DFT results

- trigonal Hg$_2$PCl in P3m1, no. 156: LDA (VWN) (remark: doubtful) ⟨v$_F$⟩ 3.815 10⁵ m/s
- CSi3 in R-3m: BLYP DOS near E$_F$ (about ±0.2 eV) 0.098 states/eV per atom
- trigonal W$_2$SSe$_3$ in P3m1, no. 156: HSE06@PBE calculated band gap 1.2 eV
- SrBiO$_2$F, two-dimensional (2D) nanosheet: PBEsol valence band maximum below the vacuum level 4.8 eV